{"compound": "(11-20) ordered AlP0.5As0.5 surface", "space_group": "P3m1, trigonal", "system": "slab thickness = 6.0 Å", "method": "HSEsol", "electron affinity (EA) [eV]": 4.31}